Calculations on Re migration by the vacancy mechanism in RhAl (space group Pm-3m) (on Al's site, paired with a vacancy of Al, rich limits set by the pure elements or spontaneous vacancies, ignoring other compounds) with optB86b-vdW on r2SCAN geometries (remark: the same calculation in r2SCAN missed its lab check; diffusion in real samples may be far faster) yield a diffusion activation energy at the equilibrium vacancy concentration under Rh-rich conditions of 3.16 eV and a diffusion activation energy at the equilibrium vacancy concentration under Al-rich conditions of 4.90 eV.
With PBEsol on r2SCAN+rVV10 geometries, we obtain for a slab model of the antipolar orthorhombic Pbca ZrO2 (210) surface (free-standing, 8 cation layers) (hkl in the 10.1 × 5.3 × 5.1 Å cell setting, 6 H2O/74 Å² adsorbed on each face) (remark: not checked against measurements; sensitive to the arrangement of H) a size of the vacuum-level shift from one face to the other of 0.00 eV.
Calculations on Cl on N's site beside a vacancy of N in free-standing monolayer h-BN with dielectric-dependent range-separated hybrid r2SCAN (remark: the conduction band edge is a weakly bound state; such values missed their lab check) yield a (+2/+1) charge transition level below the CBM of 7.86 eV, a (+1/0) charge transition level below the CBM of 5.25 eV and a (0/−1) charge transition level below the CBM of 2.83 eV.
With r²SCAN, we obtain for an H that isn't a hydroxyl's at an O vacancy holding one H (charge 0; with one electron trapped on metals) in In-Ga-O in the amorphous phase (In:Ga at. ratio 1:2) (remark: not checked against measurements; a learned potential made the glass; such forms are almost never the stable ones; some sites may ionize in a larger cell; some sites have a separate and much higher structure than the next lower charge's) a ¹H isotropic hyperfine interaction, mean for the 8 sites bonded to both 1 In and 1 Ga of 52 MHz.
Calculations on a C atom (bonded to 1 H at 1.11 Å and 3 Si at 1.87 to 1.93 Å; bonded to the added H; 0.9 Å into the 4H-SiC from the interface at the Si face (0001) of 4H-SiC) at interstitial H (charge +1; 2.0 Å into the 4H-SiC from the interface at the Si face (0001) of 4H-SiC) in a stack of nitrided SiO2 on the (0001) and (000-1) faces of 4H-SiC with HSE06 ΔSCF (remark: atoms' shifts narrowly missed their lab check; one small model of the interface) yield a ΔEB(C 1s) relative to the same atom in the defect-free system of 0.85 eV.
With r²SCAN, we obtain for a pair made of an aluminum dopant on a silicon site and a fluorine dopant on an oxygen site in zirconium(IV) silicate (space group I41/amd) (charge state 0) a Bader charge on a single O atom at 3.3 Å from the defect centre of -1.49 e, a Bader charge on a single Zr atom at 3.5 Å from the defect centre of 2.75 e, a ⟨q_Bader⟩ over 2 O atoms at 3.7 Å from the defect centre of -1.48 e, a ⟨q_Bader⟩ over 2 Zr atoms at 3.9 Å from the defect centre of 2.74 e, a Bader charge on a single O atom at 4.1 Å from the defect centre of -1.49 e and a Bader charge on a single O atom at 4.9 Å from the defect centre of -1.47 e.
Calculations on the reaction SiH2Cl2(g) + H* → SiH2Cl* + HCl(g) (exchange with a surface group; the molecule's Si atom gives one of its own H atoms to the leaving group, and takes the surface's) at a surface Si atom on hydrogen-terminated 4H-SiC(11-20) surface (1.07 nm² supercell) with r2SCAN+rVV10 yield a ΔZPE‡ relative to the adsorbed pre-reaction complex of -0.11 eV, a zero-point energy correction to the transition-state energy relative to the separated reactants of -0.10 eV, a change in zero-point energy upon adsorption, before any reaction of 0.01 eV and a ZPE(separated products) − ZPE(separated reactants) of -0.07 eV.
Calculations on an H atom (neighbours Ga at 1.65 Å (which has 3 O), Zn at 1.71 Å (3 O); nearest O at 2.80 and 2.81 Å) at an O vacancy holding two H (charge 0; as two H on metals; the missing O was bonded to 1 Ga and 3 Zn; nearest metals Ga at 1.8 Å, Zn at 2.0 Å, Zn at 2.7 Å, Zn at 2.8 Å and Zn at 3.1 Å) in Ga-Zn-O in the amorphous phase (Ga:Zn at. ratio 1:5) with r²SCAN (remark: such values missed their lab check, which had only other elements; a learned potential made the glass) yield a quadrupolar coupling C_Q(²H) of 0.064 MHz and a quadrupolar asymmetry parameter ηQ of 0.51.
With r²SCAN, we obtain for HfO2 (space group Pca21) (polar orthorhombic structure, axes b < c < a, in tension along [010], other stresses relaxed) (remark: not checked against measurements) an engineering strain at the peak of the tensile stress–strain curve of 15 %.
Calculations on an As dangling bond (backed by two Ga) near the interface of Al2O3 on As-terminated GaAs(001) (0.7 Å into the GaAs from interface 1, the upper As-terminated (001) face of GaAs against Al2O3, total charge 0, reaction: As• + H2 → As-H + H) with HSE06 (remark: one path at one site in one model; not checked against measurements) yield a ΔE of reaction, isolated reactants to isolated products of 1.69 eV.
Calculations on gaseous Te(CF3)Cl (name: chloro(trifluoromethyl)tellurium) with G0W0@ωB97X-D3(BJ)//ωB97X-D3(BJ) (remark: not checked against measurements) yield a binding energy of occupied level 2 counted down from the HOMO, degenerate levels counted once of 11.6 eV, a binding energy of occupied level 3 counted down from the HOMO, degenerate levels counted once of 12.7 eV, a binding energy of occupied level 4 counted down from the HOMO, degenerate levels counted once of 13.0 eV, a binding energy of occupied level 5 counted down from the HOMO, degenerate levels counted once of 13.7 eV, a binding energy of occupied level 6 counted down from the HOMO, degenerate levels counted once of 15.5 eV and a binding energy of occupied level 7 counted down from the HOMO, degenerate levels counted once of 16.1 eV.
With ωB97X-D3(BJ), we obtain for the transition state of the gas-phase ligand exchange Ti(CH3)CpCl2 + Al(CH3)3 → Ti(CH3)2CpCl + Al(CH3)2Cl (singlet PES, step 1/2) a d(Al–Cl) for the bond formed by the reaction of 2.38 Å and an Al–Cl Mayer BO (bond made in the reaction) of 0.42.
Calculations on Y on Hf's site in HfZrO4 (space group Pc) (polar orthorhombic phase, Hf and Zr in alternate (001) planes, charge +1, spin 1, about C1 symmetry, nucleus: O with 2 Zr at 2.11 to 2.16 Å, 1 O at 2.29 Å and 1 Y at 2.35 Å, 4.38 Å from the atom with the most spin) with r2SCAN on HSE06 geometries (remark: a lower, rearranged state exists; the defect's images may have set the spin's place) yield an oxygen-17 quadrupole coupling constant (QCC) of -7.83 MHz and a N↑ − N↓ in the atom's Voronoi cell of 0.490 electrons.
With binary-encounter-Bethe (BEB) theory on G0W0 levels//ωB97X-D3(BJ), we obtain for gaseous PS2 (name: phosphorus disulfide) (remark: not checked against measurements) a kiz (Maxwellian, Te = 2 eV) of 4.4e-16 m³/s, a kiz (Maxwellian, Te = 3 eV) of 3.4e-15 m³/s, a kiz (Maxwellian, Te = 5 eV) of 2e-14 m³/s and a kiz (Maxwellian, Te = 10 eV) of 9.3e-14 m³/s.
With PBEsol ΔSCF on r2SCAN geometries, we obtain for a Ti atom (bonded to 1 H at 1.76 Å and 5 N at 2.03 to 2.15 Å; bonded to the added H; in the electrode's outer plane) at interstitial H (1.6 Å into the amorphous HfO2 from the electrode's outer plane) in a stack of HfO2 (amorphous) contacted on both sides by TiN(001) (remark: atoms' shifts narrowly missed their lab check; one small model of the interface; the stack has a lower, rebuilt form; includes a wider rearrangement of the stack; atoms move off their sites) a Ti 2p3/2 core-electron binding energy (CEBE) from the Fermi level, with one-line calibration to experiment of 455.31 eV, a Ti 2p core-level shift relative to the mean binding energy inside the defect-free electrode of -0.30 eV, an initial-state part of ΔEB(Ti 2p) w.r.t. the mean EB of interior electrode sites with the defect absent of -0.40 eV and a screening term of ΔBE(Ti 2p) vs. avg. BE inside the electrode without the defect of 0.10 eV.
Calculations on the solute element Pt at the (100)-oriented free surface of copper (space group Fm-3m) (unreconstructed vicinal (9 -1 1) surface, steps along [011], terrace width 11.4 Å, one Pt per 7.6 Å of step length, Pt substituting for a step-edge Cu atom) with GGA-PBEsol yield a Δz above the unrelaxed step-edge atoms of -0.01 Å, a lateral offset from the unrelaxed step edge toward the lower terrace of -0.08 Å and a shortest Pt-Cu interatomic distance of 2.52 Å.